amorphous In-Ga-Zn-O (In:Ga:Zn = 10:1:1), In atom (bonded to 5 O at 2.04 to 2.43 Å), defect-free, quenched sample 4 | r2SCAN with semicore states (remark: such values missed their lab check, which had only other elements; a learned potential made the glass) | ¹¹⁵In NQCC (C_Q): 257 MHz
amorphous In-Ga-Zn oxide (In:Ga:Zn = 5:1:6), In atom (bonded to 6 O; 3.94 Å from the defect) at an O vacancy holding one H (charge +1; as H on metal; the missing O was bonded to 1 In, 1 Ga and 1 Zn; nearest metals Zn at 1.8 Å, Ga at 2.0 Å, In at 2.7 Å, Zn at 3.3 Å and Zn at 3.4 Å) | HSE06 on r2SCAN geometries (remark: such values missed their lab check, which had only other elements; a learned potential made the glass) | ¹¹⁵In NQCC (C_Q): -128 MHz